Simulation summary

Compound	Symmetry	Functional	Remark	Formation energy [eV per atom]
In4As2NSb	Pm	DFT (PBE)	-	0.01
Hf2Si4C5	R-3m	rev-vdW-DF2	doubtful: it includes the strain energy of another functional's geometry	-0.26